DFT results

Within r2SCAN+rVV10, GaHfSe3 [#148] is found to have a crystal density of 6.54 g/cm^3, an energy relative to competing phases of 120 meV per atom and a cohesive energy of 4.64 eV atom⁻¹.
Within DFT-LDA, Pd15CuBeBi7 [#1] (compare: mixture) is found to have a LDA equilibrium volume of 16.94 Å³ per atom and a LDA formation energy of -0.237 eV atom⁻¹.
Zn2I2BrCl [#36] was studied in HSE06 hybrid DFT, where its total magnetic moment per atom equals 0.00 μ_B/atom.
Within r2SCAN, calibrated, L12 FeNi3 [Pm-3m] (element: Fe) is found to have a Fe-57 chemical isomer shift of -0.06 mm/s.
TiFePt2 [#59] was studied in r2SCAN meta-GGA, where its largest site-resolved magnetic moment equals 3.16 μ_B, its magnetization equals 0.59 T, its modulus of the electron spin polarization P(EF) equals 35 % and its magnetic energy difference ΔE = E_other − EFM (lowest-energy other order) equals 61 meV per magnetic atom.
LiCuP2N4(123) [#82] was studied in r2SCAN meta-GGA (remark: may be polar), where its E_surf equals 2.05 J/m^2.
Within r2SCAN, against HSE06's band edges, interstitial Cu in Sr2ZrGeO6 [R-3] is found to have a donor ionization energy ΔED from the conduction band edge of 1.30 eV, a defect acceptor level above the valence band edge of 4.76 eV and a deepest defect level measured from the nearest band edge of 2.24 eV.
Within r2SCAN meta-GGA, Th35N36 [#123] is found to have a compression modulus of 179 GPa.